Computed values

- O6Si2Sn (space group C2), (001) in-plane biaxial strain of +1.5%, no out-of-plane cell relaxation: HSE06@PBE calculated smallest direct gap 5.420 eV